Calculated properties

formula & space group & system & functional & remark & A$_{iso}$(⁶⁹Ga) [MHz] & ⁶⁹Ga anisotropic hyperfine parameter b (A∥ = a + 2b) [MHz] \\
\hline
wurtzite gallium nitride & - & nitrogen-site vacancy, charge 0, spin 1/2, about Cs symmetry, nucleus: Ga with 4 N at 1.94 to 1.96 Å, 6.05 Å from the atom with the most spin, mean of 2 alike & HSE06 & the isotropic part lacks core polarization & 28.1 & 2.18 \\
β-Ga2O3 & C2/m & Cu on Ga's site, charge +1, spin 3/2, on the Ga site with 6 O at a mean 2.00 Å, about Cs symmetry, nucleus: Ga with 4 O at 1.82 to 1.89 Å, 3.4 Å from the atom with the most spin, mean of 2 alike & HSE06 & the isotropic part lacks core polarization & -15.9 & 0.61 \\